## tetragonal CrGe2 (No. 139)
r2SCAN results
ρ: 8.021 g/cc
average nearest-neighbor distance: 2.557 Å
cell length a: 3.204 Å
lattice parameter c: 7.954 Å
average Ge-site bond length (10 nearest neighbors): 2.637 Å

## tetragonal In2AlGaS4 (No. 121)
PBEsol results
remark: without LO-TO splitting
highest phonon wavenumber at q = 0 (without LO–TO splitting): 467 cm-1

## triclinic MoN2F4 (No. 2), +1.6% uniaxial strain along [100], other dimensions held
LDA+SOC results
magnetization M: 0.28 μB/atom

## rhombohedral ScInAl2N4 (No. 166)
PET-OMAD-S (machine-learned potential) results
bulk modulus: 214 GPa

## tetragonal Au5Pd (No. 123)
MACE-MPA-0 (machine-learned potential) results
mean atomic volume: 17.6 A^3/atom

## MoN (P63/mmc), at 4.5 GPa
PBEsol results
near-Fermi-level density of states (DOS, window half-width ≈ 0.2 eV): 0.373 states/eV per atom

## rhombohedral BSiPN4 (No. 146)
PET-OMat-S (machine-learned potential) results
mean atomic volume: 11.9 A^3/atom

## tetragonal YNbO4 (No. 141)
r2SCAN+D3(BJ)-ATM results
directionally averaged hole effective mass (harmonic mean): 1.534 mₑ

## orthorhombic Zr5Al (No. 65)
PBEsol results
frequency of the lowest Γ-point optical mode (negative values denote imaginary frequencies): 91.38 cm-1

## monoclinic La6SbAs3Se2 (No. 5)
PET-OMAD-S (machine-learned potential) results
bulk modulus: 65 GPa

## SnSi11 (P3m1)
GFN1-xTB (tight binding) results
mean atomic volume: 22.7 A^3/atom

## monoclinic LiNbF6 (No. 12)
PBEsol results
remark: doubtful
directionally averaged hole effective mass (harmonic mean): 4.093 mₑ